{"formula": "Na3LiAu4Br8", "sg": "R-3m", "xc": "PBEsol", "energy relative to the composition-weighted average of LiAuBr2 and NaAuBr2 in their R-3m forms [meV atom⁻¹]": 5.331}
{"formula": "NaLi3Au4Br8", "sg": "R-3m", "xc": "HSE06", "remark": "doubtful: it includes the strain energy of another functional's geometry", "energy relative to the composition-weighted average of LiAuBr2 and NaAuBr2 in their R-3m forms [meV atom⁻¹]": 5.254}